1. Mo₅C₂ (No. 15): r²SCAN shortest Mo–C distance 2.10 Å
2. Mn₅AuCl₁₂ (No. 12): r2SCAN+U+rVV10 shortest Au–Cl distance 2.42 Å, shortest Mn–Cl distance 2.49 Å